## BaTb2S4 (Pnma), Ba antisite on the Tb site, 4c site at fractional coordinates (0.07, 0.25, 0.39), growth optimized for forming this defect
r2SCAN+rVV10 with HSE06 band edges results
remark: further charges may be stable
charge-state +1 formation energy (E_F at the VB maximum): 2.09 eV
charge-state 0 formation energy (E_F at the VB maximum): 1.55 eV
charge-state -1 formation energy (E_F at the VB maximum): 2.09 eV